Computed values

Calculations on Cu lattice-matched in-plane to an Os(0001) substrate with r²SCAN+rVV10 yield a biaxial coherency strain relative to the film's own unstrained face-centered cubic (111) plane (positive in tension) of 8.5 %. With r²SCAN+rVV10, we obtain for Os lattice-matched in-plane to an Rh(111) substrate a lattice misfit of the film to the substrate, relative to the film's own hcp (0001) (positive = film under tensile strain) of -1.9 %. With r²SCAN+rVV10, we obtain for Co lattice-matched in-plane to an Pd(100) substrate a misfit strain ε_m, bcc (100) reference at equal volume per atom (tensile positive) of -0.4 %. Calculations on Ir lattice-matched in-plane to an Ta(100) substrate with r²SCAN+rVV10 yield a biaxial coherency strain relative to the film's own unstrained face-centered cubic (100) plane (positive in tension) of 21.5 % and a misfit strain ε_m, bcc (100) reference at equal volume per atom (tensile positive) of 8.3 %.